First-principles data

With HSE06 on r2SCAN geometries, we obtain for an O atom (bonded to 1 In, 2 Ga and 1 Zn; 2.87 Å from the defect) at an O vacancy holding one H (charge +1; as H on metal; the missing O was bonded to 2 In, 1 Ga and 1 Zn; nearest metals Ga at 1.6 Å, Zn at 2.0 Å, In at 2.2 Å, In at 2.6 Å and Zn at 3.3 Å) in InGaZnO4 (amorphous, quench rate = 3 K/ps) (remark: such values missed their lab check; a learned potential made the glass) a quadrupole coupling C_Q of ¹⁷O of 2.08 MHz.